First-principles data

| Crystal | System | Method | Remark | Result |
|---|---|---|---|---|
| antipolar orthorhombic Pbca HfO2 with an uncompensated oxygen-vacancy concentration of 1.56% of O sites | in-plane lattice fixed to that of the (001)-oriented polar phase under +2% biaxial strain, own lowest-energy orientation, Hf32O63 supercell | r2SCAN+rVV10 | - | mean Bader charge of Hf 2.69 e; mean Bader charge of O -1.37 e |
| monoclinic HfO2 (P21/c) | epitaxially strained to the (101) plane of the polar phase at 0% biaxial strain, in its own lowest-energy orientation | r2SCAN+rVV10 | the monoclinic phase is strongly distorted | mean Bader charge of Hf 2.74 e; mean Bader charge of O -1.37 e |
| orthorhombic Hf0.5Zr0.5O2 (space group Pbca, antipolar) | coherent with the (111) plane of the polar phase at 0% biaxial strain, in its own most stable orientation, one SQS supercell (Hf16Zr16O64) | r2SCAN+rVV10 | - | mean Bader charge of Hf 2.73 e; mean Bader charge of Zr 2.69 e; mean Bader charge of O -1.36 e |
| vacancy-compensated N-doped tetragonal HfO2 (P42/nmc), with N on 3.12% of anion sites and vacancies on 1.56% of O sites | in-plane lattice fixed to that of the (111)-oriented polar phase under 0% biaxial strain, own lowest-energy orientation, Hf32O61N2 supercell | r2SCAN+rVV10 | the tetragonal cell is distorted, and is tetragonal only on average | mean Bader charge of Hf 2.72 e; mean Bader charge of O -1.37 e; mean Bader charge of N -1.79 e |
| vacancy-compensated N-doped tetragonal Hf0.5Zr0.5O2 (P42/nmc), with N on 3.12% of anion sites and vacancies on 1.56% of O sites | coherent with the (001) plane of the polar phase at 0% biaxial strain, in its own most stable orientation, one SQS supercell (Hf16Zr16O61N2) | r2SCAN+rVV10 | the tetragonal cell is distorted, and is tetragonal only on average | mean Bader charge of Hf 2.72 e; mean Bader charge of Zr 2.68 e; mean Bader charge of O -1.36 e; mean Bader charge of N -1.76 e |